DFT results

According to DFT (PBEsol), ordered Ge₀.₂₅Si₀.₇₅O₂ (C2, #5) (ε_biax = -0.8% in the (100) plane) has a cell volume per atom of 14.5 Å3/atom.
According to r2SCAN meta-GGA, Nb₃Ta₃PtAl (R3, #146) (ε_biax = +0.75% in the (0001) plane) has a cell volume per atom of 17.4 Å3/atom.
According to LDA (VWN), AgCuAuSn (F-43m, #216) has an average band velocity magnitude at E_F of 10.80 10⁵ m/s.
At the DFT (PBEsol) level, Ta2SiS (Amm2) (remark: doubtful: the result may have an error that comes from the set-up or the analysis) shows a first-shell ⟨d⟩ at the Si site of 2.627 Å.
At the DFT-LDA level, Zr4Cr3N7 (C2/m) (-1% uniaxial strain along [100]) shows a magnetization M of 0.52 μB per atom.
At the DFT (PBEsol) level, In₂Ga₂AlAs₅ (R3m, #160) (ε_biax = +3% in the (0001) plane) shows an out-of-plane strain normal to (0001) of -1.574 %.
According to rVV10, AsGa₂N₃ (Imm2, #44) (using the InGa₂N₃ cell parameters) (remark: doubtful: the gap is so narrow that the bands may be crossed or inverted) has a calculated direct band gap of 0.322 eV.
At the SevenNet-l3i5 (machine-learned potential) level, In2Al4As4BiP (P3m1) (at 6 GPa) shows a cell volume per atom of 24.2 Å3/atom.
At the DFT (PBEsol) level, CNb2 (P-3m1) (remark: doubtful) shows an intraband plasma energy for polarisation parallel to the c axis of 3.208 eV.
At the DFT (PBEsol) level, CoPd (P-6m2, #187) (-1.2% uniaxial strain parallel to [11-20]) shows an average transverse strain of 0.368 %.
At the r2SCAN meta-GGA level, NbVN₂ (P-6, #174) (ε_biax = -1.5% in the (0001) plane) shows a cell volume per atom of 9.5 Å3/atom.
At the r2SCAN meta-GGA level, Y₂PCl₃ (P4/mmm, #123) (ε_biax = -4.5% in the (100) plane) shows a calculated bandgap of 0.00 eV.
According to r2SCAN meta-GGA, MoPtSe4 (P-6m2) (remark: doubtful: it includes the strain energy of another functional's geometry) has a formation energy of -0.29 eV atom⁻¹.
According to TPSS, Pt₂In₃ (P-3m1, #164) has a D(E) averaged from about 0.2 eV below to about 0.2 eV above E_F of 0.250 states/eV per atom.
At the PET-OMat-S (machine-learned potential) level, TiMo₃Fe₈ (P3m1, #156) (-1.5% uniaxial strain parallel to [0001]) shows an energy difference ΔE with respect to the unstrained lattice of 1.881 meV atom⁻¹ and a longitudinal stress in uniaxial tension (+) or compression (−) of -3.385 GPa.
According to DFT (PBEsol), B20 cobalt monosilicide (-3% uniaxial strain parallel to [001]) has a density of 6.877 g cm⁻³, a mean NN distance of 2.272 Å, a shortest Si nearest-neighbour distance of 2.272 Å, a largest Si–ligand distance in the first coordination shell of 2.743 Å and an average transverse strain of 0.896 %. As measured, unstrained CoSi (cubic, P213) has a density of 6.65 g/cm³.